Calculated properties

* β-HgS: WC vL (polycrystal) 3.252 km s⁻¹, polycrystalline transverse sound velocity 1.413 km s⁻¹, Debye temperature ΘD from the average sound velocity 161.2 K; vs measured: HgS (cinnabar, P3121): longitudinal speed of sound = 2.4 km/s, transverse speed of sound = 1.27 km/s; HgS (phase not stated): Debye temperature = 152 K (calorimetric, extrapolated to 0 K)
* Cu3Au-type PdCu₃: MACE-MPA-0 (machine-learned potential) vL (polycrystal) 4.763 km s⁻¹, polycrystalline transverse sound velocity 2.422 km s⁻¹, Debye temperature ΘD from the average sound velocity 344.4 K; vs measured: PdCu3 (disordered fcc (A1), Fm-3m): Debye temperature = 323 K (calorimetric)
* PtCu3 (space group Pm-3m), on the lattice of PtNi3: EAM (force field) vL (polycrystal) 4.537 km s⁻¹, polycrystalline transverse sound velocity 2.152 km s⁻¹, Debye temperature ΘD from the average sound velocity 319.8 K
* Sr₃PBi (space group Pm3̄m, No. 221): r2SCAN+SOC vL (polycrystal) 3.809 km s⁻¹, polycrystalline transverse sound velocity 2.311 km s⁻¹, Debye temperature ΘD from the average sound velocity 225.6 K
* SnSi₃C₄ (space group Pmm2, No. 25): GGA-PBEsol vL (polycrystal) 9.397 km s⁻¹, polycrystalline transverse sound velocity 5.782 km s⁻¹, Debye temperature ΘD from the average sound velocity 839.4 K
* wurtzite AlN (space group P6₃mc, No. 186): r2SCAN meta-GGA vL (polycrystal) 10.92 km s⁻¹, polycrystalline transverse sound velocity 6.390 km s⁻¹, Debye temperature ΘD from the average sound velocity 966.9 K; vs measured: longitudinal speed of sound = 10.4 km/s, transverse speed of sound = 6280 m/s (ceramic), Debye temperature = 950 K (wurtzite, 0 K, calorimetric)
* Ti (space group Fm3̄m, No. 225): EAM (force field) vL (polycrystal) 5.696 km s⁻¹, polycrystalline transverse sound velocity 2.770 km s⁻¹, Debye temperature ΘD from the average sound velocity 354.0 K; vs measured: Ti (P63/mmc): longitudinal speed of sound = 5.99 km/s (298 K), transverse speed of sound = 3125 m/s (298 K); Ti (hexagonal, P63/mmc): Debye temperature = 426 K (approximate)
* Al₄P₃As (space group Amm2, No. 38): GGA-PBE vL (polycrystal) 7.223 km s⁻¹, polycrystalline transverse sound velocity 4.121 km s⁻¹, Debye temperature ΘD from the average sound velocity 490.4 K